First-principles data

Q: What does DFT-HSE06 give for InAl3Te6 (No. 1)?
A: The calculated smallest direct band-gap energy Eg,dir is 1.78 eV.

Q: What does DFT-r2SCAN give for Ba2Fe2O5 (No. 166)?
A: The calculated smallest direct band-gap energy Eg,dir is 2.42 eV.

Q: What does DFT-HSE06 give for SrGa2S4 (No. 82)?
A: The calculated smallest direct band-gap energy Eg,dir is 3.85 eV.

Task: estimate the DFT-HSE06 result for Li3FeN2 (No. 72).
Answer: calculated smallest direct band-gap energy Eg,dir 3.40 eV